First-principles data

[r²SCAN] NiRh4CuAl2 (space group P4/mmm): volume per atom = 12.9 Å^3/atom
[r2SCAN+rVV10] Tl2Hg2ZrCl6 (space group C2/m): Bader volume averaged over Tl sites = 30.1 Å^3, Bader volume averaged over Hg sites = 36.1 Å^3, Bader volume averaged over Zr sites = 11.6 Å^3, Bader volume averaged over Cl sites = 29.7 Å^3
[r²SCAN] intermetallic CoRhPt6 (space group P4/mmm): unscreened Drude plasma energy = 6.11 eV, unscreened plasma energy (minimum over polarisation directions) = 5.67 eV, plasmonic FOM (−Re ε/Im ε) at 633 nm = 0.65, solar absorptance of an opaque sample = 25 %, T_vis of a 10 nm film = 15 %, energy width ΔE of the hyperbolic window = 0.00 eV
[r2SCAN+rVV10] Cs2NpBr6 (space group Fm-3m): Pugh's ratio B/G = 1.98, speed of longitudinal sound waves = 2.25 km/s, transverse acoustic velocity = 1.24 km/s, average sound speed v_avg = 1.38 km/s, Θ_D = 124 K, minimum lattice thermal conductivity κ_min = 0.24 W/m·K
[r2SCAN+rVV10 shifted to the HSE06 gap] Er2SiBr2 (space group P-3m1): ordinary-ray index of refraction at a wavelength of 589 nm = 1.85, refractive index for 589 nm light polarised parallel to the c-axis = 3.12
[r2SCAN+rVV10] RuC3O3Br2 (space group C2/m): Br 4p electron count per atom (filled states) = 5.4, normalized first moment of the occupied Br 4p projected density of states about the VBM = -1.43 eV
[r²SCAN] intermetallic Ca5Pt2Ga (space group I4/mcm): energy width ΔE of the hyperbolic window = 0.00 eV, mean interband ε″ (800–2500 nm) = 33
[r2SCAN+rVV10] intermetallic LaGaBi2 (space group P4/mmm): magnitude of the Ga quadrupole coupling constant = 23.2 MHz, highest zero-field quadrupole resonance frequency of the Ga nuclei = 11.6 MHz, electric field gradient V_zz at Bi = 61.5 ×10²¹ V/m², bismuth electric field gradient (EFG) asymmetry parameter = 0.38, magnitude of the Bi quadrupole coupling constant = 627 MHz, highest zero-field quadrupole resonance frequency of the Bi nuclei = 103 MHz
[r²SCAN] CuAs2Te (space group C2/m): d_NN(As–As) = 2.49 Å, first-neighbor distance r(Cu–As) = 2.51 Å, first-neighbor distance r(Cu–Te) = 2.77 Å
[r²SCAN] intermetallic Ti2ReZn (space group P4/mmm): L* = 75, a* = 3, yellowness (b*) = -5, C* (CIELAB color) = 6
[r²SCAN] intermetallic Mn3Co2 (space group R-3m): imaginary part of the interband dielectric function at 3 eV = 23, imaginary part of the interband dielectric function at 5 eV = 7.1
[r²SCAN] RhSbSe (space group P2_13): bulk elastic modulus = 122 GPa
[r2SCAN + spin-orbit coupling] Be2Ge2AsP3 (space group C2): spin-orbit split-off energy = 0.14 eV, spin-splitting energy ΔE (VB) = 3 meV, VB spin-splitting coefficient α = 0.26 eV Å, spin splitting of the conduction band = 5 meV
[r²SCAN] neodymium nickel boride Nd2Ni5B4 (space group C2/m): mean Bader charge on neodymium atoms = 1.56 e, mean Bader charge on nickel atoms = -0.23 e, mean Bader charge on boron atoms = -0.50 e
[r²SCAN] nickel phosphide Ni7P3 (space group R-3): Ni 3d electron count per atom (filled states) = 8.9, occupied Ni 3d band centre relative to E_F = -2.33 eV, P 3p electron count per atom (filled states) = 3.8, occupied P 3p band centre relative to E_F = -5.79 eV
[r²SCAN] intermetallic Ti3FeCu2Al3 (space group P-62m): mean Bader charge on titanium atoms = 1.13 e, mean Bader charge on iron atoms = -2.00 e, mean Bader charge on copper atoms = -1.44 e, mean Bader charge on aluminum atoms = 0.50 e